Computed values

## Sn3TeSe8 (space group R-3m), sheet, 1 layer
rVV10 results
energy of formation: -0.11 eV/atom

## WZr2Ge2(1 0 0) surface (space group P4/mbm), film thickness 13.6 Å
BLYP results
work function: 3.62 eV